amorphous InGaZnO4 with a low mass density of 4.75 g cm⁻³, O atom (bonded to 2 Ga and 1 Zn at 1.86 to 1.98 Å), quenched structure 5, no defects by r²SCAN (remark: such values missed their lab check; a learned potential made the glass) -> ¹⁷O C_Q 4.27 MHz, EFG asymmetry parameter η 0.82